Calculated properties

## Ti3Pt (Pm-3n), +1.5% shear strain between [001] and [110]
EAM (force field) results
remark: without LO-TO splitting
highest phonon wavenumber at q = 0 (without LO–TO splitting): 419 cm⁻¹

## Pt3TeSSe4 (P3m1)
HSE06+D3(BJ) results
remark: doubtful: it relaxed to a cell whose proportions differ from the given one's by over 8%
calculated VBM–CBM gap: 0.00 eV

## Cs2HfCl4Br2 (C2/m, monoclinic)
r2SCAN+D3(BJ) results
atomic volume: 31.9 Å3/atom

## Ni2AlGa (P4/mmm)
r²SCAN results
softest optical mode frequency at q = 0 (negative if unstable): 120.4 cm⁻¹